Calculated properties

1. Ca2SCl2 in R-3m, no. 166: rev-vdW-DF2 ΔHf -2.50 eV/atom
2. GaAl3As2PSb in Cm, no. 8: r²SCAN+D3(BJ) ΔHf -0.46 eV/atom
3. In2SeCl4 in I4/mmm: DFT (LDA) ΔHf -0.67 eV/atom
4. BaSc2As2 in I4/mmm, no. 139: DFT (LDA) ΔHf -1.19 eV/atom
5. Hf2InN in R3m: DFT (PBEsol) ΔHf -1.12 eV/atom
6. Sr3SeTe2 in P-3m1, no. 164: DFT (PBEsol) ΔHf -1.84 eV/atom
7. Cs4BeSb2 in R-3m, no. 166: MACE-MPA-0 (machine-learned potential) ΔHf -0.34 eV/atom
8. AgAuAl2S4 in I-4: DFT (LDA) ΔHf -0.77 eV/atom
9. Ti2TaWN4 in I4/mmm, no. 139: MACE-MPA-0 (machine-learned potential) ΔHf -1.16 eV/atom
10. BaNiO3 in P63mc, no. 186: DFT (r2SCAN) (remark: doubtful) ΔHf -1.92 eV/atom
11. LaCuAgGe2 in I-4m2, no. 119: DFT (r2SCAN) ΔHf -0.52 eV/atom
12. La2Cu2GeAl in P-6m2: hybrid DFT (HSE06) (remark: doubtful: it includes the strain energy of another functional's geometry) ΔHf -0.54 eV/atom
13. HgCdTe2 in Pmc21, no. 26: PET-OMat-S (machine-learned potential) ΔHf -0.30 eV/atom
14. Be4Se3S in Amm2: hybrid DFT (HSE06) ΔHf -0.93 eV/atom
15. Ta2GeC in P63/mmc, no. 194: vdW-DF2 ΔHf -0.34 eV/atom
16. Mg2ZrTi3O10 in Cm, no. 8: DFT (r2SCAN) ΔHf -3.32 eV/atom
17. Y2Sc2CAs2 in I4/mmm, no. 139: DFT (LDA) ΔHf -1.17 eV/atom
18. InGa3P3Sb in R3m, no. 160: MACE-MPA-0 (machine-learned potential) ΔHf -0.23 eV/atom
19. Ti2MoWGe4Si4 in C222: TPSS (remark: doubtful: it includes the strain energy of another functional's geometry) ΔHf -0.37 eV/atom
20. Ti3C2N in I4/mmm, no. 139: optB86b-vdW ΔHf -1.33 eV/atom
21. Tl2Ga2AlAs5 in I-4m2, no. 119: DFT (PBEsol) ΔHf -0.13 eV/atom
22. AgInTe2 in P-4m2, no. 115: DFT (PBEsol) ΔHf -0.21 eV/atom; vs observed: AgInTe2 (I-42d): formation enthalpy -123 kJ/mol
23. Fr2K6Te3Se in Fmm2: DFT (r2SCAN) ΔHf -1.19 eV/atom
24. Cu2CdPbS4 in I-42m: DFT (LDA) (remark: doubtful: it includes the strain energy of another functional's geometry) ΔHf -0.39 eV/atom